Computed values

Ti2NbVCr2N6 (P-3m1), 2/2 superlattice / DFT (PBEsol) / magnetic moment: 0.36 μB/atom